Calculated properties

Crystal & Space group & Case & Functional & Remark & Result \\
\hline
In-Zn-O in the amorphous phase (In:Zn at. ratio 2:1) & - & In atom (bonded to 6 O; to 5 O without the defect; 3.71 Å from the defect) at an O vacancy holding one H (charge -1; as H on metal; the missing O was bonded to 3 In; nearest metals In at 1.7 Å, In at 1.9 Å, In at 2.2 Å, In at 3.3 Å and In at 3.7 Å) & HSE06 on r2SCAN geometries & such values missed their lab check, which had only other elements; a learned potential made the glass; it may ionize in a larger cell; metals trap two of the electrons, and in HSE06 such forms are almost never as stable as charge +1 & quadrupole coupling constant C_Q of ¹¹⁵In -285 MHz \\
bixbyite In2O3 & Ia-3 & Au on In's site, charge +1, spin 1/2, on the In site with 6 O at a mean 2.18 Å, about Ci symmetry & PBEsol on HSE06 geometries & this charge is never the stable one & total spin population on the Au atoms 0.35 electrons; total spin population on the In atoms 0.01 electrons; total spin population on the O atoms 0.64 electrons \\
zinc-blende GaAs & - & Pd replacing Ga (PdGa), net magnetization 3 μB (q = 0), 2 μB (q = -1) & DD-r2SCAN & the spin is unsure; such values missed their lab check & vertical emission energy for radiative electron capture at charge state 0 0.62 eV; E$_{opt}$ (vertical), electron photoionization to the conduction band from charge -1 0.90 eV; vertical luminescence energy for valence-band hole capture, initial defect charge -1 0.45 eV; vertical photoionisation energy for hole release from charge state 0 0.73 eV \\
wurtzite AlN & - & Pt replacing Al (PtAl), net magnetization 2 μB (q = -1), 1 μB (q = -2) & DD-r2SCAN & such values missed their lab check & emission bandwidth at 0 K for electron capture by a center of charge -1 0.38 eV; 0 K emission peak width (FWHM) for capture of a VBM hole by the -2 charge state 0.42 eV \\
aminated m-HfO$_{2}$(001) with 3.8 bridging NH$_{2}$/nm² and 3.8 bridging OH/nm² & - & C atom (bonded to 2 O, and to O of the surface) of intact adsorbed CO2, adsorbed at a surface density of 0.95 × 10¹⁴ per cm² & r2SCAN ΔSCF on r2SCAN+rVV10 geometries & its lab check passed, but had no case like this; the surface is metastable, as it has a lower form; at best metastable, as a reacted form is lower; less sure, as electrons probably drifted into a level that the hole pulls down & C 1s core-level binding energy (CLBE, from the surface's pre-adsorption vacuum level, aligned to one measured peak) 293.59 eV \\
Al(111) (clean surface) & - & ordered monolayer of the carboxylic acid C5H10O2 (R-COOH → RCOO* + ½ H2, R = butyl), coverage 4.84 molecules nm⁻², 1 per surface cell & BEEF-vdW on rev-vdW-DF2 geometries & not checked against measurements & substrate work function before coating 4.32 eV \\
rutile SnO2 & P42/mnm & Ga on Sn's site, charge +1, no free-carrier scattering, 1e20 defects/cm³ & HSE06 (partly with r2SCAN force constants) + T-matrix and Boltzmann transport & the same calculation in r2SCAN missed its lab check on dopants that give free carriers; the defect's scattering is probably a little low & avg. phonon-defect relaxation rate 1/τ$_{def}$ (f = 1.5 THz) 2.3 ns⁻¹; avg. phonon-defect relaxation rate 1/τ$_{def}$ (f = 2 THz) 8.7 ns⁻¹; avg. phonon-defect relaxation rate 1/τ$_{def}$ (f = 3 THz) 62 ns⁻¹; avg. phonon-defect relaxation rate 1/τ$_{def}$ (f = 4 THz) 70 ns⁻¹; avg. phonon-defect relaxation rate 1/τ$_{def}$ (f = 6 THz) 110 ns⁻¹; avg. phonon-defect relaxation rate 1/τ$_{def}$ (f = 8 THz) 100 ns⁻¹ \\
exchange reaction TiHF$_{3}$(g) + BH$_{3}$(g) → TiH$_{2}$F$_{2}$(g) + BH$_{2}$F(g) & - & - & PBE0-D3(BJ)//ωB97X-D3(BJ) & not checked against measurements & enthalpy of reaction at 298 K 68.0 kJ mol⁻¹ \\
reaction of water with Ge(OH)$_{3}$-OSiH$_{3}$ (SiGe oxide cluster model) that breaks the Ge–O bond in aqueous solution & - & no explicit water beyond the model, etchant concentration 1 mol·L⁻¹, direct mechanism, no adduct formed & ωB97M-V/C-PCM//B3LYP-D4 & this method missed its lab check & Gibbs energy change ΔG for forming the prereaction complex from the separated reactants at 25 °C 11.4 kJ mol⁻¹; Gibbs energy of the transition state relative to the separated reactants (Ge-O forming, Ge-O breaking and H transfer, 25 °C) 103.1 kJ mol⁻¹; Gibbs energy ΔG of the post-reactive complex relative to the reactants at infinite separation (25 °C) 26.0 kJ mol⁻¹ \\
the aqueous cleavage of the Si-P bond of Si(OH)3-PH2 (a cluster model of phosphorus-doped silicon) by HF & - & 3 further explicit waters, etchant at 1 mol/L, an alternative to the lowest path found, direct path with no adduct & ωB97M-V/C-PCM//B3LYP-D4 & this method missed its lab check & Gibbs free energy barrier at 25 °C (largest rise from the reactants or any preceding minimum) 81.0 kJ mol⁻¹ \\
post-reaction complex of the ligand exchange NbH$_{3}$Cl$_{2}$ + SiH$_{4}$ → NbH$_{4}$Cl + SiH$_{3}$Cl in the gas phase & - & S = 0 & r2SCAN-D4//ωB97X-D3(BJ) & not checked against measurements & H − H(separated reactants) at 298 K 37.7 kJ mol⁻¹ \\
N adatom on free-standing monolayer GaSe & - & - & rev-vdW-DF2 & - & most stable charge state for E$_{F}$ at midgap 0.00 e \\